Computed values

Calculations on one Ne atom in non-crystalline Al2SiO5 (at one cell's bottleneck, in a ring of 4 Al, 2 Si and 6 O atoms, centred 1.43 Å from the nearest atom of the undisturbed glass, closest contact Ne to O 2.23 Å) with PBE0-D3(BJ) on r2SCAN+rVV10 geometries (remark: not checked against measurements; a learned potential made the glass) yield a permeation barrier (highest point on the lowest-barrier path through the glass, relative to the free gas) of 1.96 eV.
Calculations on one NO molecule in low-density a-SiO2 (at the migration bottleneck of one glass model, centred 3.44 Å from the nearest atom before gas insertion, tightest contact 3.07 Å from guest O to host O) with rev-vdW-DF2 on r2SCAN+rVV10 geometries (remark: not checked against measurements; the glass is a bond-switching model; the search can miss sites where the gas takes an electron or reacts; what the saddle joins is unconfirmed; the top is approximate, as no saddle converged) yield a permeation barrier (highest point on the lowest-barrier path through the glass, relative to the free gas) of -0.16 eV and a diffusion barrier (highest point on the lowest-barrier path through the glass, relative to the lowest-energy site) of 0.15 eV.
With rev-vdW-DF2 on r2SCAN+rVV10 geometries, we obtain for one triplet O2 molecule in amorphous SiO_x network with stoichiometry x = 1.75 (represented by Si40O70) (at one cell's bottleneck, in a ring of 7 Si and 6 O atoms, centred 2.16 Å from the nearest atom of the undisturbed glass, closest contact O to O 2.48 Å) (remark: not checked against measurements; the glass is a bond-switching model; the search can miss sites where the gas takes an electron or reacts) a permeation barrier (highest point on the lowest-barrier path through the glass, relative to the free gas) of 1.02 eV and a diffusion barrier (highest point on the lowest-barrier path through the glass, relative to the lowest-energy site) of 1.31 eV.
Calculations on one He atom in non-crystalline Y2Si2O7 (at one cell's bottleneck, in a ring of 3 Y, 3 Si and 6 O atoms, centred 1.92 Å from the nearest atom of the undisturbed glass, closest contact He to O 2.19 Å) with rev-vdW-DF2 on r2SCAN+rVV10 geometries (remark: not checked against measurements; a learned potential made the glass) yield a permeation barrier (highest point on the lowest-barrier path through the glass, relative to the free gas) of 0.88 eV and a diffusion barrier (highest point on the lowest-barrier path through the glass, relative to the lowest-energy site) of 0.81 eV.
With r2SCAN on r2SCAN+rVV10 geometries, we obtain for one HCl molecule in Si46N32C26H28 model of a-SiCN:H at 21 at% H (at one cell's bottleneck, in a ring of 10 Si, 6 C and 4 N atoms, centred 1.77 Å from the nearest atom of the undisturbed glass, closest contact H to H 1.42 Å) (remark: not checked against measurements; the glass is a bond-switching model; for the intact gas, which may also react with the glass) a permeation barrier (highest point on the lowest-barrier path through the glass, relative to the free gas) of 1.13 eV.
Calculations on one Ar atom in non-crystalline La2Si2O7 (at one cell's bottleneck, in a ring of 2 La, 4 Si and 6 O atoms, centred 1.58 Å from the nearest atom of the undisturbed glass, closest contact Ar to Si 2.64 Å) with PBE0-D3(BJ) on r2SCAN+rVV10 geometries (remark: not checked against measurements; a learned potential made the glass; bonds of the glass change; one of the path's saddles is unconfirmed, so the barrier may be too low) yield a permeation barrier (highest point on the lowest-barrier path through the glass, relative to the free gas) of 3.02 eV and a diffusion barrier (highest point on the lowest-barrier path through the glass, relative to the lowest-energy site) of 2.83 eV.
With rev-vdW-DF2 on r2SCAN+rVV10 geometries, we obtain for one triplet O2 molecule in non-crystalline As2Se3 (diffusion bottleneck in a single cell, its center 2.22 Å from the closest atom of the guest-free glass, closest contact d(O–As) = 2.83 Å) (remark: not checked against measurements; a learned potential made the glass; the search can miss sites where the gas takes an electron or reacts; what the saddle joins is unconfirmed; one of the path's saddles is unconfirmed, so the barrier may be too low; the top is approximate, as no saddle converged) a permeation barrier (highest point on the lowest-barrier path through the glass, relative to the free gas) of 0.34 eV and a diffusion barrier (highest point on the lowest-barrier path through the glass, relative to the lowest-energy site) of 0.52 eV.
With r2SCAN on r2SCAN+rVV10 geometries, we obtain for one Ar atom in non-crystalline Sc2O3 (diffusion bottleneck in a single cell, its center 2.05 Å from the closest atom of the guest-free glass, closest contact d(Ar–O) = 2.46 Å) (remark: not checked against measurements; a learned potential made the glass; bonds of the glass change; the gas only turns or shifts at the saddle; a lower path may be missing) a permeation barrier (highest point on the lowest-barrier path through the glass, relative to the free gas) of 4.89 eV and a diffusion barrier (highest point on the lowest-barrier path through the glass, relative to the lowest-energy site) of 2.47 eV.
Calculations on one Kr atom in non-crystalline Al3O3N with rev-vdW-DF2 on r2SCAN+rVV10 geometries (remark: not checked against measurements; a learned potential made the glass; in some cells a lower path may be missing, or what the saddle joins is unconfirmed, or the top is approximate, as no saddle converged, or the gas only turns or shifts at the saddle, or one of the path's saddles is unconfirmed, so the barrier may be too low) yield a 5-cell median of the bottleneck energy on the easiest permeation path through the glass, relative to the permeant in vacuum of 6.82 eV and an activation energy for diffusion, from the most stable site to the top of the easiest path through the glass (median of 5 cells) of 4.35 eV.
Calculations on one Ar atom in amorphous Y2O3 (at one cell's bottleneck, centred 1.89 Å from the nearest atom of the undisturbed glass, closest contact Ar to O 2.43 Å) with r2SCAN+rVV10 (remark: not checked against measurements; a learned potential made the glass; bonds of the glass change; the gas only turns or shifts at the saddle; the barrier is only a lower bound for its path; a lower path may be missing) yield a permeation barrier (highest point on the lowest-barrier path through the glass, relative to the free gas) of 4.00 eV, a diffusion barrier (highest point on the lowest-barrier path through the glass, relative to the lowest-energy site) of 2.91 eV and a zero-point energy (ZPE) correction to the energy barrier for permeation of 0.03 eV.
With r2SCAN on r2SCAN+rVV10 geometries, we obtain for one NH3 molecule in borosilicate glass (BSG) with 4 B atoms per 15 Si atoms (Si30B8O72 cell) (remark: not checked against measurements; the glass is a bond-switching model; in some cells a lower path may be missing) a 5-cell median of the bottleneck energy on the easiest permeation path through the glass, relative to the permeant in vacuum of 0.78 eV and an activation energy for diffusion, from the most stable site to the top of the easiest path through the glass (median of 5 cells) of 1.61 eV.
Calculations on one Cl2 molecule in non-crystalline GeS2 with rev-vdW-DF2 on r2SCAN+rVV10 geometries (remark: not checked against measurements; a learned potential made the glass; for the intact gas, which may also react with the glass; in some cells the gas reacts beyond the saddle, or the barrier is only a lower bound for its path, or one of the path's saddles is unconfirmed, so the barrier may be too low) yield a 5-cell median of the bottleneck energy on the easiest permeation path through the glass, relative to the permeant in vacuum of 0.55 eV and an activation energy for diffusion, from the most stable site to the top of the easiest path through the glass (median of 5 cells) of 1.31 eV.
With r2SCAN on r2SCAN+rVV10 geometries, we obtain for one He atom in non-crystalline Ta3N5 (at one cell's bottleneck, in a ring of 5 Ta and 5 N atoms, centred 1.65 Å from the nearest atom of the undisturbed glass, closest contact He to Ta 2.02 Å) (remark: not checked against measurements; a learned potential made the glass; bonds of the glass change) a permeation barrier (highest point on the lowest-barrier path through the glass, relative to the free gas) of 1.81 eV and a diffusion barrier (highest point on the lowest-barrier path through the glass, relative to the lowest-energy site) of 1.62 eV.
Calculations on one Ne atom in non-crystalline ZrSiO4 (at one cell's bottleneck, in a ring of 5 Zr and 5 O atoms, centred 1.6 Å from the nearest atom of the undisturbed glass, closest contact Ne to O 2.31 Å) with rev-vdW-DF2 on r2SCAN+rVV10 geometries (remark: not checked against measurements; a learned potential made the glass; bonds of the glass change) yield a permeation barrier (highest point on the lowest-barrier path through the glass, relative to the free gas) of 0.90 eV and a diffusion barrier (highest point on the lowest-barrier path through the glass, relative to the lowest-energy site) of 0.98 eV.
Calculations on one N2 molecule in non-crystalline MgAl2O4 (at one cell's bottleneck, in a ring of 4 Al, 1 Mg and 5 O atoms, centred 1.09 Å from the nearest atom of the undisturbed glass, closest contact N to Mg 2.26 Å) with r2SCAN on r2SCAN+rVV10 geometries (remark: not checked against measurements; a learned potential made the glass; bonds of the glass change; a lower path may be missing) yield a permeation barrier (highest point on the lowest-barrier path through the glass, relative to the free gas) of 4.75 eV and a diffusion barrier (highest point on the lowest-barrier path through the glass, relative to the lowest-energy site) of 2.57 eV.
With rev-vdW-DF2 on r2SCAN+rVV10 geometries, we obtain for one triplet O2 molecule in non-crystalline GeO2 (at one cell's bottleneck, in a ring of 8 Ge and 8 O atoms, centred 2.1 Å from the nearest atom of the undisturbed glass, closest contact O to O 2.54 Å) (remark: not checked against measurements; a learned potential made the glass; the search can miss sites where the gas takes an electron or reacts) a permeation barrier (highest point on the lowest-barrier path through the glass, relative to the free gas) of 0.56 eV and a diffusion barrier (highest point on the lowest-barrier path through the glass, relative to the lowest-energy site) of 0.80 eV.
With r2SCAN+rVV10, we obtain for one He atom in non-crystalline TiSi2O6 (at one cell's bottleneck, in a ring of 1 Ti, 7 Si and 8 O atoms, centred 1.73 Å from the nearest atom of the undisturbed glass, closest contact He to O 2.40 Å) (remark: not checked against measurements; a learned potential made the glass) a permeation barrier (highest point on the lowest-barrier path through the glass, relative to the free gas) of 0.22 eV, a diffusion barrier (highest point on the lowest-barrier path through the glass, relative to the lowest-energy site) of 0.26 eV and a zero-point energy (ZPE) correction to the energy barrier for permeation of 0.04 eV.
Calculations on one N2 molecule in amorphous MgSiO3 (at one cell's bottleneck, in a ring of 3 Mg, 3 Si and 6 O atoms, centred 1.32 Å from the nearest atom of the undisturbed glass, closest contact N to Mg 2.33 Å) with r2SCAN+rVV10 (remark: not checked against measurements; a learned potential made the glass; bonds of the glass change; a lower path may be missing; the top is approximate, as no saddle converged) yield a permeation barrier (highest point on the lowest-barrier path through the glass, relative to the free gas) of 3.29 eV, a diffusion barrier (highest point on the lowest-barrier path through the glass, relative to the lowest-energy site) of 3.28 eV and a zero-point energy (ZPE) correction to the energy barrier for permeation of 0.06 eV.
With rev-vdW-DF2 on r2SCAN+rVV10 geometries, we obtain for one triplet O2 molecule in non-crystalline Zr2Al2O7 (at one cell's bottleneck, in a ring of 3 Al, 3 Zr and 6 O atoms, centred 0.66 Å from the nearest atom of the undisturbed glass, closest contact O to Zr 2.18 Å) (remark: not checked against measurements; a learned potential made the glass; bonds of the glass change; the search can miss sites where the gas takes an electron or reacts; for the intact gas, which may also react with the glass) a permeation barrier (highest point on the lowest-barrier path through the glass, relative to the free gas) of 3.13 eV and a diffusion barrier (highest point on the lowest-barrier path through the glass, relative to the lowest-energy site) of 2.25 eV.
Calculations on one HF molecule in non-crystalline GeSe2 (diffusion bottleneck in a single cell, its center 2.47 Å from the closest atom of the guest-free glass, closest contact d(H–Se) = 2.36 Å) with r2SCAN on r2SCAN+rVV10 geometries (remark: not checked against measurements; a learned potential made the glass; what the saddle joins is unconfirmed; the top is approximate, as no saddle converged) yield a permeation barrier (highest point on the lowest-barrier path through the glass, relative to the free gas) of 0.09 eV and a diffusion barrier (highest point on the lowest-barrier path through the glass, relative to the lowest-energy site) of 0.52 eV.
With r2SCAN+rVV10, we obtain for one NH3 molecule in amorphous SiO_x network with stoichiometry x = 1.5 (represented by Si44O66) (remark: not checked against measurements; the glass is a bond-switching model; for the intact gas, which may also react with the glass; in some cells a lower path may be missing, or the gas only turns or shifts at the saddle, or one of the path's saddles is unconfirmed, so the barrier may be too low) a 5-cell median of the bottleneck energy on the easiest permeation path through the glass, relative to the permeant in vacuum of 0.66 eV, a permeation barrier height ΔE‡ + ΔZPE (highest point of the easiest path through the glass minus the free gas, median of 5 cells) of 0.81 eV, an activation energy for diffusion, from the most stable site to the top of the easiest path through the glass (median of 5 cells) of 1.35 eV and a migration energy E_m including zero-point energy (highest point of the easiest path across the glass, relative to the most stable site, 5-cell median) of 1.38 eV.
With r2SCAN+rVV10, we obtain for one Kr atom in non-crystalline LaAlO3 (at one cell's bottleneck, in a ring of 1 Al, 4 La and 5 O atoms, centred 1.32 Å from the nearest atom of the undisturbed glass, closest contact Kr to O 2.73 Å) (remark: not checked against measurements; a learned potential made the glass; bonds of the glass change; a lower path may be missing) a permeation barrier (highest point on the lowest-barrier path through the glass, relative to the free gas) of 4.78 eV and a zero-point energy (ZPE) correction to the energy barrier for permeation of 0.02 eV.
With r2SCAN on r2SCAN+rVV10 geometries, we obtain for one triplet O2 molecule in non-crystalline TiO2 (remark: not checked against measurements; a learned potential made the glass; the search can miss sites where the gas takes an electron or reacts; in some cells what the saddle joins is unconfirmed, or the gas is partly an ion, which semilocal DFT favours, or some of the gas's spin passes to the glass, or the barrier is only a lower bound for its path, or a lower path may be missing, or the top is approximate, as no saddle converged) a 5-cell median of the bottleneck energy on the easiest permeation path through the glass, relative to the permeant in vacuum of 3.53 eV and an activation energy for diffusion, from the most stable site to the top of the easiest path through the glass (median of 5 cells) of 2.50 eV.
Calculations on one Ne atom in amorphous Ga2O3 (at one cell's bottleneck, in a ring of 5 Ga and 5 O atoms, centred 1.52 Å from the nearest atom of the undisturbed glass, closest contact Ne to O 2.22 Å) with r2SCAN on r2SCAN+rVV10 geometries (remark: not checked against measurements; a learned potential made the glass; bonds of the glass change) yield a permeation barrier (highest point on the lowest-barrier path through the glass, relative to the free gas) of 2.44 eV and a diffusion barrier (highest point on the lowest-barrier path through the glass, relative to the lowest-energy site) of 2.41 eV.